Calculated properties

compound & symmetry & case & functional & result \\
\hline
Ir$_{2}$CuNiAl$_{4}$ & C222, orthorhombic & - & TPSS & DOS near E$_{F}$ (about ±0.2 eV) 0.345 states/eV per atom \\
Y$_{3}$Zn & P4/mmm, tetragonal & - & LDA (VWN) & DOS near E$_{F}$ (about ±0.2 eV) 1.347 states/eV per atom; mean magnitude of the group velocity on the Fermi surface 2.283 10⁵ m/s \\
CaMgAuAl & Cmc21 & - & HSE06 & DOS near E$_{F}$ (about ±0.2 eV) 0.374 states/eV per atom \\
BaAg2As2 & I4/mmm & - & r2SCAN+SOC & DOS near E$_{F}$ (about ±0.2 eV) 0.335 states/eV per atom \\
YRhC$_{2}$ & Amm2, orthorhombic & -2% uniaxial strain along [010] & PBEsol & DOS near E$_{F}$ (about ±0.2 eV) 0.206 states/eV per atom; total energy per atom referenced to zero strain 3.687 meV/atom; stress along the uniaxial loading direction (positive for tension) -4.560 GPa \\
K$_{2}$TiRuO$_{6}$ & Amm2, orthorhombic & - & revTPSS & DOS near E$_{F}$ (about ±0.2 eV) 0.245 states/eV per atom \\
TaRu5 & Cmmm & - & LDA & DOS near E$_{F}$ (about ±0.2 eV) 1.010 states/eV per atom \\
YRh3P & I4mm & - & mBEEF & DOS near E$_{F}$ (about ±0.2 eV) 0.518 states/eV per atom \\
TaPt2 & Immm & at 12 GPa & optB88-vdW & DOS near E$_{F}$ (about ±0.2 eV) 0.516 states/eV per atom; mean magnitude of the group velocity on the Fermi surface 6.190 10⁵ m/s \\
ZrGa & P4/mmm & - & HSE06 & DOS near E$_{F}$ (about ±0.2 eV) 0.518 states/eV per atom; mean magnitude of the group velocity on the Fermi surface 6.824 10⁵ m/s \\
AgRhSe2 & R3m & on the lattice of KRhSe2 & PBEsol & DOS near E$_{F}$ (about ±0.2 eV) 0.271 states/eV per atom; mean magnitude of the group velocity on the Fermi surface 2.157 10⁵ m/s \\
BaCu2Ga2 & I4/mmm & - & vdW-DF-cx & DOS near E$_{F}$ (about ±0.2 eV) 0.608 states/eV per atom \\
NbRh$_{2}$Hg & I4/mmm, tetragonal & - & HSE06 & DOS near E$_{F}$ (about ±0.2 eV) 0.343 states/eV per atom; mean magnitude of the group velocity on the Fermi surface 6.872 10⁵ m/s; Voigt–Reuss–Hill shear modulus 85.46 GPa; VRH-averaged elastic modulus E 227.6 GPa; elastic modulus C$_{11}$ 281.8 GPa; elastic modulus C$_{12}$ 183.4 GPa \\
diamond-cubic Ge & Fd-3m, cubic & - & GFN1-xTB (tight binding) & DOS near E$_{F}$ (about ±0.2 eV) 0.023 states/eV per atom \\
Zr$_{2}$C & P4$_{2}$/mnm, tetragonal & - & LDA & DOS near E$_{F}$ (about ±0.2 eV) 0.724 states/eV per atom \\
SrAg$_{4}$Sb$_{2}$ & R-3m, rhombohedral & +1% uniaxial strain along [11-20] & r2SCAN+SOC & DOS near E$_{F}$ (about ±0.2 eV) 0.121 states/eV per atom \\